When Mo2CoNi [Pmmm] is calculated with r²SCAN, the absorption of a small sphere in water (400 to 700 nm) is 8.6 μm²/μm³ and the absorption of a small sphere in water (700 to 1350 nm) is 3.1 μm²/μm³. We ran r²SCAN on tetragonal ScHf$_2$Ni$_3$ [No. 123] and found that its quadrupole coupling size (Hf) is 384 MHz and its highest NQR line (Hf) is 82.4 MHz. We ran r²SCAN on rhombohedral Ti$_4$RhIr$_2$ [No. 166] and found that its colour CIELAB (L*) is 75, its colour CIELAB (a*) is 3, its colour CIELAB (b*) is -2 and its colour CIELAB (C*) is 4. When tetragonal Sc$_2$TiCu [No. 123] is calculated with r²SCAN, the resistivity times mean free path along worst axis is 17.8 ×10⁻¹⁶ Ω m². We ran r²SCAN+rVV10 on tetragonal CsTl$_2$CuBr$_5$ [No. 140] and found that its net magnetic moment is 0.00 μB per atom. We ran r²SCAN on orthorhombic Ba$_2$CuO$_3$ [No. 71] and found that its field gradient Vzz (Ba) is -6.58 ×10²¹ V/m², its field gradient's asymmetry (Ba) is 0.27, its quadrupole coupling size (Ba) is 37.6 MHz, its highest NQR line (Ba) is 19.0 MHz, its field gradient Vzz (Cu) is -3.88 ×10²¹ V/m² and its field gradient's asymmetry (Cu) is 0.20. When monoclinic Ca$_2$LuReO$_6$ [No. 14] is calculated with r²SCAN, the energy above hull is 24 meV/atom, the cohesive energy is 6.22 eV/atom, the density is 7.09 g/cm³ and the formation energy with spin-orbit coupling is -2.905 eV/atom. When NaRhF5 [C2/c] is calculated with r²SCAN, the nearest neighbours (Rh–F) is 1.88 Å and the nearest neighbours (Na–F) is 2.23 Å.